DFT results

NbN [Fm-3m], in uniaxial strain normal to (110), lateral lattice held; r2SCAN (remark: in r2SCAN the structure is unstable, or nearly so, even before it's strained); elastic strain energy per atom under a tensile strain of 18%: 313.1 meV atom⁻¹; elastic strain energy per atom under a tensile strain of 21%: 393.9 meV atom⁻¹; elastic strain energy per atom under a tensile strain of 24%: 480.6 meV atom⁻¹; elastic strain energy per atom under a tensile strain of 27%: 572.7 meV atom⁻¹; elastic strain energy per atom under a tensile strain of 30%: 669.0 meV atom⁻¹; elastic strain energy per atom under a tensile strain of 33%: 767.7 meV atom⁻¹
Ru [Fm-3m], in tension along [110], other stresses relaxed; r2SCAN; elastic strain energy per atom under a tensile strain of 1%: 2.0 meV atom⁻¹; elastic strain energy per atom under a tensile strain of 2.5%: 12.3 meV atom⁻¹
rhombohedral GeTe [R3m], polar rhombohedral structure, in compression along [2-1-10], other stresses relaxed; r2SCAN; strain energy at 12% compressive strain: 77.1 meV atom⁻¹